CdSiAsP [I212121] by r2SCAN meta-GGA => magnetization M 0.00 Bohr magnetons per atom
tetragonal HfCu2(110) slab [I4/mmm] by r2SCAN meta-GGA => adsorption energy E_ads of H at the r2SCAN level -0.51 eV
FeB-type hafnium monosilicide by r²SCAN+rVV10 => elongation of the equilibrium crystal shape 1.14, flatness of the Wulff construction 1.05, fraction of the Wulff shape covered by the predominant {hkl} family 36 %, surface energy weighted by Wulff facet area fractions 2.071 J/m2, formation energy at a particle size of 5 nm -0.601 eV/atom, sphericity of the Wulff shape 0.93
tetragonal Zr3Ge [P4_2/n] by r2SCAN meta-GGA => bulk modulus K 116 GPa
orthorhombic RbGaO2 [Pbca], Ga-site Mg by the study of a defect (r²SCAN, against HSE06's band edges, with one trapped carrier's self-interaction removed) => mid-gap defect formation energy in the most favourable chemical-potential limit 0.44 eV
triclinic Cu16CoMo7O32 [P1] by r2SCAN meta-GGA (remark: the magnetic order is undecided) => magnetization M 0.00 Bohr magnetons per atom
Sb2Si3O9 [P63/m], (0001) surface by r²SCAN+rVV10 => γ_surf 0.38 J/m2
tetragonal Fe5SiB2(001) slab [I4/mcm] by RPBE (remark: on (001), next to Fe) => RPBE activation energy for H2 dissociation from the gas phase 0.20 eV, H2 dissociation TS energy (RPBE) 0.20 eV, RPBE energy of H2 fragments coadsorbed on neighboring sites -0.41 eV
orthorhombic ordered Sn0.125Ge0.875O2(010) slab [Pmmm] by r2SCAN meta-GGA => γ_surf 1.26 J/m2
rhombohedral CuGa31Sb8As24 [R3m] by r²SCAN+rVV10 => rigidity modulus 37 GPa, modulus of elasticity in tension 94 GPa
orthorhombic Ca5Zr3F22(001) slab [P2_12_12] by r2SCAN meta-GGA => γ_surf 0.46 J/m2
double perovskite Ca2ZnTeO6 by HSE06 hybrid DFT => calculated energy gap 4.22 eV
tetragonal ordered Hg0.75Zn0.25Te [I-42m] by HSE06 hybrid DFT => calculated min. direct gap 0.47 eV, calculated E_gap with SO coupling 0.16 eV
tetragonal ordered Hf0.5Zr0.5O2 [P-4m2], Hf-site Sb by r²SCAN, against HSE06's band edges => donor CTL below the CB minimum 2.47 eV, acceptor transition level relative to the valence band maximum 3.49 eV, deepest defect level measured from the nearest band edge 2.47 eV
3C-carborundum [F-43m] by r²SCAN+rVV10 => bulk modulus K 229 GPa [experiment: bulk modulus = 225 GPa (cubic)]
monoclinic BaPd3Bi2 [C2/m] by r2SCAN meta-GGA => cell volume per atom 24.2 Å³ per atom